- LuCu2 (Imma): LAK (remark: not checked against measurements) areal ballistic conductance for transport normal to the (001) plane 0.557 ×10¹⁵ S/m², areal ballistic conductance for transport normal to the (100) plane 0.800 ×10¹⁵ S/m², areal ballistic conductance for transport normal to the (010) plane 0.562 ×10¹⁵ S/m², areal ballistic conductance for transport normal to the (110) plane 0.792 ×10¹⁵ S/m², areal ballistic conductance for transport normal to the (101) plane 0.745 ×10¹⁵ S/m², areal ballistic conductance for transport normal to the (011) plane 0.563 ×10¹⁵ S/m²
- Lu2Ni2In (Cmmm), with the a axis shorter than b: HSE (remark: not checked against measurements) areal ballistic conductance for transport normal to the (001) plane 0.549 ×10¹⁵ S/m², areal ballistic conductance for transport normal to the (100) plane 0.626 ×10¹⁵ S/m², areal ballistic conductance for transport normal to the (010) plane 0.312 ×10¹⁵ S/m², areal ballistic conductance for transport normal to the (110) plane 0.619 ×10¹⁵ S/m², areal ballistic conductance for transport normal to the (101) plane 0.683 ×10¹⁵ S/m², areal ballistic conductance for transport normal to the (011) plane 0.558 ×10¹⁵ S/m²
- CaAu2 (Imma): TASK (remark: not checked against measurements) areal ballistic conductance for transport normal to the (111) plane 0.486 ×10¹⁵ S/m², orientation-averaged ballistic conductance per unit area 0.462 ×10¹⁵ S/m²
- Pt3Ge2 (Cmcm): r²SCAN+SOC (remark: not checked against measurements; the lattice has imaginary phonons at 295 K in one or more functionals) areal ballistic conductance for transport normal to the (001) plane 0.484 ×10¹⁵ S/m², areal ballistic conductance for transport normal to the (100) plane 0.693 ×10¹⁵ S/m², areal ballistic conductance for transport normal to the (010) plane 0.460 ×10¹⁵ S/m², areal ballistic conductance for transport normal to the (110) plane 0.674 ×10¹⁵ S/m², areal ballistic conductance for transport normal to the (101) plane 0.650 ×10¹⁵ S/m², areal ballistic conductance for transport normal to the (011) plane 0.478 ×10¹⁵ S/m²